We ran HSE06 at r2SCAN's lattice on a complex of gallium at the germanium position and silicon at the germanium position in tetragonal germania (defect charge -1, point group C2v) and found that its interatomic distance d_Si–O from the defect Si, averaged over 4 adjacent O atoms is 1.779 Å.